At the transition-state theory on r2SCAN+rVV10 level, the reaction EtSH → C2H5S* + H* (EtSH = ethanethiol) on bare Ru(0001) (1.01 nm² cell, gas at 10 Pa) (remark: this method missed its lab check on sticking probabilities) shows a log₁₀ of the net reaction rate per surface site (s⁻¹) at 150 °C, side reactions ignored of 4.5, a log₁₀ of the net reaction rate per surface site (s⁻¹) at 250 °C, side reactions ignored of 4.5, a log₁₀ of the net reaction rate per surface site (s⁻¹) at 350 °C, side reactions ignored of 4.4 and a log₁₀ of the net reaction rate per surface site (s⁻¹) at 450 °C, side reactions ignored of 4.4.

At the transition-state theory on ωB97M-V//r2SCAN+rVV10 level, the reaction PH3 → PH2* + H* (opening one of the surface's Si-O bonds) on dried amorphous SiO2, with strained, exposed Si and 1.4 free OH per nm² (1.45 nm² cell, gas at 10 Pa) (remark: r2SCAN+rVV10 missed its lab check on sticking probabilities; one patch of a glass that a learned potential made; the product can fall back, so it assumes a further step that takes 1 s; the slab has a lower form; with estimated vibrations) shows a log₁₀ of the net reaction rate per surface site (s⁻¹) at 150 °C, side reactions ignored of -6.8, a log₁₀ of the net reaction rate per surface site (s⁻¹) at 250 °C, side reactions ignored of -5.7, a log₁₀ of the net reaction rate per surface site (s⁻¹) at 350 °C, side reactions ignored of -6.1 and a log₁₀ of the net reaction rate per surface site (s⁻¹) at 450 °C, side reactions ignored of -6.8.

According to transition-state theory on r2SCAN+rVV10, the reaction HfCl4 → HfCl3* + Cl* at a full inhibitor layer of hexafluoroacetylacetone (enol) (bound by Hhfac → C5HO2F6* + ½ H2; 2.0 per nm²), less one molecule per cell, on clean W(110) surface (1.48 nm² cell, gas at 10 Pa) (remark: not checked against measurements; the product can fall back, so it assumes a further step that takes 1 s; with estimated vibrations) has a log₁₀ of the net reaction rate per surface site (s⁻¹) at 150 °C, side reactions ignored of 3.0, a log₁₀ of the net reaction rate per surface site (s⁻¹) at 250 °C, side reactions ignored of 2.5 and a log₁₀ of the net reaction rate per surface site (s⁻¹) at 350 °C, side reactions ignored of 2.2.

According to transition-state theory on HSE06-D3(BJ)//r2SCAN+rVV10, the reaction N-H* + HfCl4 → N-HfCl3* + HCl at a full inhibitor layer of benzoic acid (bound by PhCOOH + NH2* → C7H5O2* + NH3; 4.3 per nm²), less one molecule per cell, on amorphous Si₃N₄ surface with 4.3 NH₂ nm⁻² and 4.3 NH nm⁻² (1.16 nm² cell, gas at 10 Pa) (remark: not checked against measurements; its edge-sharing tetrahedra may be unusually reactive; one patch of a glass that a learned potential made; the slab has a lower form; with estimated vibrations) has a log₁₀ of the net reaction rate per surface site (s⁻¹) at 150 °C, side reactions ignored of -12.6, a log₁₀ of the net reaction rate per surface site (s⁻¹) at 250 °C, side reactions ignored of -10.6 and a log₁₀ of the net reaction rate per surface site (s⁻¹) at 350 °C, side reactions ignored of -9.2.

At the transition-state theory on optB88-vdW//r2SCAN+rVV10 level, the reaction EtSH → SEt* + H* (by S-H scission; EtSH = ethanethiol) on amorphous Al₂O₃ surface bearing 7.2 OH groups per nm² (1.11 nm² cell, gas at 10 Pa) (remark: r2SCAN+rVV10 missed its lab check on sticking probabilities; one patch of a glass that a learned potential made; the product can fall back, so it assumes a further step that takes 1 s; the slab has a lower form; with estimated vibrations) shows a log₁₀ of the net reaction rate per surface site (s⁻¹) at 150 °C, side reactions ignored of -11.0, a log₁₀ of the net reaction rate per surface site (s⁻¹) at 250 °C, side reactions ignored of -11.6, a log₁₀ of the net reaction rate per surface site (s⁻¹) at 350 °C, side reactions ignored of -11.9 and a log₁₀ of the net reaction rate per surface site (s⁻¹) at 450 °C, side reactions ignored of -12.2.

According to transition-state theory on ωB97M-V//r2SCAN+rVV10, the reaction [C4H9O3P]H* + Ru(EtCp)2 → [C4H9O3P]Ru(EtCp)* + EtCpH (Ru(EtCp)2 = bis(ethylcyclopentadienyl)ruthenium) at a full inhibitor layer of butylphosphonic acid (bound by BuPO3H2 + OH* → PC4H10O3* + H2O; 3.3 per nm²), less one molecule per cell, on amorphous HfO₂ surface bearing 6.7 OH groups per nm² (1.19 nm² cell, gas at 10 Pa) (remark: not checked against measurements; from a constrained structure, not a true saddle; one patch of a glass that a learned potential made; with estimated vibrations) has a log₁₀ of the net reaction rate per surface site (s⁻¹) at 150 °C, side reactions ignored of -24.8, a log₁₀ of the net reaction rate per surface site (s⁻¹) at 250 °C, side reactions ignored of -18.4 and a log₁₀ of the net reaction rate per surface site (s⁻¹) at 350 °C, side reactions ignored of -15.7.

According to transition-state theory on rev-vdW-DF2//r2SCAN+rVV10, the reaction [C2H3O2]* + Mo(cht)(CO)3 → [C2H3O2]Mo(cht)(CO)2* + CO (Mo(cht)(CO)3 = tricarbonyl(cycloheptatriene)molybdenum) at a full inhibitor layer of acetic acid (bound by AcOH → C2H3O2* + ½ H2; 5.6 per nm²), less one molecule per cell, on clean TiN(100) (1.78 nm² cell, gas at 10 Pa) (remark: not checked against measurements; a spectator ligand has slipped on or left its metal; an unconfirmed saddle; with estimated vibrations) has a log₁₀ of the net reaction rate per surface site (s⁻¹) at 150 °C, side reactions ignored of -23.8, a log₁₀ of the net reaction rate per surface site (s⁻¹) at 250 °C, side reactions ignored of -19.8 and a log₁₀ of the net reaction rate per surface site (s⁻¹) at 350 °C, side reactions ignored of -17.2.

At the transition-state theory on r2SCAN+rVV10 level, the reaction O-[C3H9Si]* + HfCl4 → O-HfCl3* + [C3H9Si]Cl at a full inhibitor layer of (dimethylamino)trimethylsilane (bound by SiMe3(NMe2) + H* → SiC3H9* + C2H7N; 2.8 per nm²) on Cu native-oxide surrogate, Cu₂O(100) with 5.6 bridging OH per square nanometer (1.43 nm² cell, gas at 10 Pa) (remark: not checked against measurements; other bonds change too; with estimated vibrations) shows a log₁₀ of the net reaction rate per surface site (s⁻¹) at 150 °C, side reactions ignored of -22.7, a log₁₀ of the net reaction rate per surface site (s⁻¹) at 250 °C, side reactions ignored of -18.6 and a log₁₀ of the net reaction rate per surface site (s⁻¹) at 350 °C, side reactions ignored of -15.9.

At the transition-state theory on optB88-vdW//r2SCAN+rVV10 level, the reaction HfCp2Cl2 → Hf(C5H5)2Cl* + Cl* (HfCp2Cl2 = dichlorobis(cyclopentadienyl)hafnium) on clean Mo(110) surface (1.12 nm² cell, gas at 10 Pa) (remark: r2SCAN+rVV10 missed its lab check on sticking probabilities; an upper limit; no saddle was found; with estimated vibrations) shows a log₁₀ of the net reaction rate per surface site (s⁻¹) at 150 °C, side reactions ignored of 4.1, a log₁₀ of the net reaction rate per surface site (s⁻¹) at 250 °C, side reactions ignored of 4.1, a log₁₀ of the net reaction rate per surface site (s⁻¹) at 350 °C, side reactions ignored of 3.3 and a log₁₀ of the net reaction rate per surface site (s⁻¹) at 450 °C, side reactions ignored of 1.0.

At the transition-state theory on rev-vdW-DF2//r2SCAN+rVV10 level, the reaction Hf(NMe2)4 → C8H23HfN4* + H* (by C-H scission; Hf(NMe2)4 = tetrakis(dimethylamido)hafnium) at a full inhibitor layer of butanethiol (bound by BuSH → C4H9S* + ½ H2; 6.1 per nm²) on clean Cu(111) surface (1.48 nm² cell, gas at 10 Pa) (remark: not checked against measurements; a surface atom is drawn up, over an unknown barrier; from a constrained structure, not a true saddle; the final products' energy is unknown; with estimated vibrations) shows a log₁₀ of the net reaction rate per surface site (s⁻¹) at 150 °C, side reactions ignored of -47.8, a log₁₀ of the net reaction rate per surface site (s⁻¹) at 250 °C, side reactions ignored of -39.7 and a log₁₀ of the net reaction rate per surface site (s⁻¹) at 350 °C, side reactions ignored of -34.2.